DFT results

Formula	Space group	observed	Theory	E_f [eV per atom]
Mg3WO6	P21/c, #14	-	r²SCANh	-2.7
Cu2FeAlS4	I-42m	-	DFT-r2SCAN	-0.7
ordered Cd0.5Zn0.5SnSb2	I-4, #82	-	r²SCAN+rVV10	-0.1
CaC2	I4/mmm, #139	formation enthalpy -59.1 kJ/mol (298 K)	DFT-r2SCAN	-0.1
Ga3Se4	P2/c	-	r²SCAN+rVV10	-0.7
Sr3SnOS4	Pnma, #62	-	DFT-r2SCAN	-1.9
ordered ScSn0.5Si0.5Se3	P-1, #2	-	r²SCAN+rVV10	-1.2
Cd3Cr9S16	P-4m2, #115	-	DFT-r2SCAN	-1.0
CuTi2SbO6	P31m, #157	-	r²SCAN+rVV10	-2.4
BaFeSn	P-1, #2	-	DFT-r2SCAN	-0.5
BiPaPuO6	C2/m, #12	-	DFT-HSE06	-2.9
Y2SbO5	P21, #4	-	r²SCAN+rVV10	-3.1
inverse perovskite Lu3InN	-	-	DFT-r2SCAN	-1.1
ZnSc2GeO6	P21/m, #11	-	r²SCAN+U	-2.9
MgV3O4	Pm-3m, #221	-	r²SCAN+U	-2.3
Ti3NbGe2	P-62m, #189	-	DFT-r2SCAN	-0.7
Zn2Ga3Ge5	Pmma	-	DFT-r2SCAN	0.1
Ra2SiO4	C2/m, #12	-	DFT-r2SCAN	-3.1
LuNi2O4	Fd-3m	-	DFT-r2SCAN	-2.0
Ti4GaB6	Cmmm, #65	-	DFT-r2SCAN	-1.0
ordered Sr1.5Ca0.5AlRuO6	P42/nnm, #134	-	DFT-r2SCAN	-2.6
BaGe2O4	P-1, #2	-	DFT-r2SCAN	-2.1
Bi7CoO6(BO3)4	P1, #1	-	r²SCAN+rVV10	-1.7
Cs2FeVSe4	P4222, #93	-	r²SCAN+rVV10	-1.1